Compound & Symmetry & Case & Theory & Result \\
\hline
B2 RhAl & - & -1% biaxial strain in the (110) plane & PET-MAD-S 1.6 (machine-learned potential) & strain energy E_s 3.044 meV/atom; average in-plane stress (σ_xx + σ_yy)/2 (tensile > 0) -3.783 GPa \\
CaC2 & I4/mmm & at 6 GPa & GW (G0W0 from PBE) & calculated smallest valence-to-conduction band gap at the same k-point 3.794 eV \\
YGeSi & Cmcm & - & HSE & Debye temperature from elastic constants 393.3 K \\
C20H12I2N4O4 & Cc & - & MVS & calculated smallest valence-to-conduction band gap at the same k-point 1.387 eV \\